First-principles data

Compound	Space group	Method	Result
ZrCrCuS₄	#3	r²SCAN shifted to the HSE06 gap	real part of the refractive index for E ∥ b at 589 nm 3.94; refractive index at 589 nm at 45° to the c axis 3.97; refractive index at 589 nm for light polarized at 37° to a 4.26
C₂₄H₃₀N₂O₆	#1	r²SCAN+rVV10 shifted to the HSE06 gap	refractive index at 589 nm for light polarized at 49° to a 1.64; refractive index (589 nm, nearly ⊥ ab plane) 1.76; RI at 589 nm (vibration direction 38° from b) 1.82
ordered ZnI₀.₅Cl₁.₅	#25	r²SCAN+rVV10 shifted to the HSE06 gap	a-axis refractive index at 589 nm 1.89; real part of the refractive index for E ∥ b at 589 nm 1.98; refractive index nc at 589 nm 1.92
Zr₃HgRb₂O₈	#160	r²SCAN shifted to the HSE06 gap	refractive index perpendicular to the c axis at 589 nm 1.98; refractive index nc at 589 nm 1.77
RbCsSiTeSe₂	#12	r²SCAN+rVV10 shifted to the HSE06 gap	real part of the refractive index for E ∥ b at 589 nm 2.05; refractive index along a* (λ = 589 nm) 2.20; refractive index nc at 589 nm 2.31
Bi₂HfCs₂	#72	r²SCAN shifted to the HSE06 gap with spin–orbit coupling	a-axis refractive index at 589 nm 2.86; real part of the refractive index for E ∥ b at 589 nm 2.74; refractive index nc at 589 nm 2.45
ordered CrSe₁.₅S₀.₅	#156	r²SCAN+rVV10 shifted to the HSE06 gap	refractive index perpendicular to the c axis at 589 nm 4.22; refractive index nc at 589 nm 3.88
Lu₂GeO₅	#15	r²SCAN shifted to the HSE06 gap	real part of the refractive index for E ∥ b at 589 nm 1.85; refractive index (589 nm, nearly ⊥ ab plane) 1.87; refractive index at 589 nm for light polarized at 6° to a 1.88
NaBi₃O₁₀P₂	#1	r²SCAN shifted to the HSE06 gap with spin–orbit coupling	RI at 589 nm (vibration direction 37° from b) 2.03; refractive index at 589 nm at 21° to the c axis 2.04; refractive index at 589 nm for light polarized at 15° to a 2.10
Cm2O2Se	P-3m1	r²SCAN shifted to the HSE06 gap	refractive index perpendicular to the c axis at 589 nm 2.48; refractive index nc at 589 nm 2.53
Cr₂BaK₂O₈	#166	r²SCAN shifted to the HSE06 gap	refractive index perpendicular to the c axis at 589 nm 2.01; refractive index nc at 589 nm 1.99
NaAuF4	I4/mcm	r²SCAN shifted to the HSE06 gap	refractive index perpendicular to the c axis at 589 nm 1.61; refractive index nc at 589 nm 1.73
NiBiAgF₆	#163	r²SCAN+U shifted to the HSE06 gap	refractive index perpendicular to the c axis at 589 nm 1.71; refractive index nc at 589 nm 1.65
V₃BiO₉	#20	r²SCAN shifted to the HSE06 gap	a-axis refractive index at 589 nm 2.24; real part of the refractive index for E ∥ b at 589 nm 2.24; refractive index nc at 589 nm 2.15
ZrNa₂TeS₂	#12	r²SCAN shifted to the HSE06 gap	refractive index at 589 nm at 18° to the c axis 2.85; real part of the refractive index for E ∥ b at 589 nm 3.12; refractive index at 589 nm for light polarized at 38° to a 3.20
C₁₄H₂₀O₂	#2	r²SCAN+rVV10 shifted to the HSE06 gap	refractive index at 589 nm for light polarized at 45° to a 1.55; RI at 589 nm (vibration direction 40° from b) 1.75; refractive index at 589 nm at 39° to the c axis 1.85
Cs4AmO6	R-3c	r²SCAN shifted to the HSE06 gap	refractive index perpendicular to the c axis at 589 nm 2.10; refractive index nc at 589 nm 2.13
BeAg₃F₅	#140	r²SCAN shifted to the HSE06 gap	refractive index perpendicular to the c axis at 589 nm 1.75; refractive index nc at 589 nm 1.72
Ti₂FeKO₆	#15	r²SCAN+U shifted to the HSE06 gap	refractive index at 589 nm at 21° to the c axis 1.91; real part of the refractive index for E ∥ b at 589 nm 1.97; refractive index at 589 nm for light polarized at 44° to a 2.00
NpSc₂O₆	#136	r²SCAN shifted to the HSE06 gap	refractive index perpendicular to the c axis at 589 nm 2.16; refractive index nc at 589 nm 2.30
BiCaLi	#62	r²SCAN shifted to the HSE06 gap with spin–orbit coupling	a-axis refractive index at 589 nm 4.02; real part of the refractive index for E ∥ b at 589 nm 3.93; refractive index nc at 589 nm 4.11
TaRb₂Br₄F₂	#12	r²SCAN+rVV10 shifted to the HSE06 gap	refractive index at 589 nm for light polarized at 8° to a 1.69; real part of the refractive index for E ∥ b at 589 nm 1.86; refractive index (589 nm, nearly ⊥ ab plane) 1.87
C₁₂H₁₈MoS₆	#2	r²SCAN+rVV10 shifted to the HSE06 gap	refractive index at 589 nm at 43° to the c axis 3.54; refractive index at 589 nm for light polarized at 8° to a 2.37; RI at 589 nm (vibration direction 39° from b) 3.94
V₂MgCu₂O₈	#12	r²SCAN shifted to the HSE06 gap	refractive index at 589 nm for light polarized at 6° to a 1.98; refractive index (589 nm, nearly ⊥ ab plane) 2.15; real part of the refractive index for E ∥ b at 589 nm 2.21